Ca3InO [Pm-3m], Na substituting for Ca, 8.33% Na by DFT (r2SCAN) (remark: doubtful: the k-mesh, or the interpolation on it, may be too coarse) -> mean distance from the doped site to its 2 nearest neighbours 2.710 Å
double perovskite Sr2AlTaO6 [Fm-3m], S substituting for O, 8.33% S by hybrid DFT (HSE06) -> mean distance from the doped site to its 2 nearest neighbours 2.406 Å, change in volume per atom 9.298 %
cinnabar-type mercury oxide, Au_Hg, site fraction 1/12 by r2SCAN+D3(BJ) (remark: doubtful) -> mean distance from the doped site to its 2 nearest neighbours 2.032 Å
Ba2ZrSnO6 [Fm-3m], As substituting for O, 1 in 24 by DFT (r2SCAN) -> mean distance from the doped site to its 2 nearest neighbours 2.405 Å, change in volume per atom 4.519 %